{"compound": "Cu4PdNiSn2", "space_group": "Pmm2", "method": "r²SCAN", "density of states within about 0.2 eV of the Fermi level [states/eV per atom]": 0.376}
{"compound": "Ta2Nb2CN3", "space_group": "Cm, #8", "system": "+1.5% uniaxial strain along [100]", "method": "GGA-PBEsol", "density of states within about 0.2 eV of the Fermi level [states/eV per atom]": 0.319}
{"compound": "B2 ruthenium monoaluminide", "space_group": "Pm-3m, #221", "system": "-1.2% biaxial strain in the (001) plane", "method": "WC", "density of states within about 0.2 eV of the Fermi level [states/eV per atom]": 0.755, "mean Fermi velocity [10⁵ m/s]": 5.763}
{"compound": "Hf2NbO6", "space_group": "P-3m1, #164", "system": "+1.5% uniaxial strain along [1-100], other dimensions held", "method": "RPBE", "density of states within about 0.2 eV of the Fermi level [states/eV per atom]": 0.694}